Y3LuCo4C4 [I-42m] | PBEsol | formation energy referenced to the P42/mmc phases of YCoC and LuCoC: 1.267 meV per atom | ν_VRH: 0.315 | polycrystalline longitudinal sound velocity: 5.842 km s⁻¹ | shear sound speed (polycrystalline): 3.035 km s⁻¹ | Debye temperature (elastic): 415.7 K